The reaction Mo(C6H6)2 → C12H11Mo* + H* (by C-H scission) at a full inhibitor layer of acetic acid (bound by AcOH → C2H3O* + O* + ½ H2; 3.9 per nm²), less one molecule per cell, on Mo (110), bare (1.54 nm² cell) was studied in r²SCAN+rVV10 (remark: a spectator ligand has slipped on or left its metal; an unconfirmed saddle; the inhibitors move aside, over an unknown barrier), where its Bader charge of the reacting Mo atom at the transition state equals 0.55 e, its Bader charge of the reacting C atom at the transition state equals -0.46 e and its Bader charge of the reacting H atom at the transition state equals -0.15 e.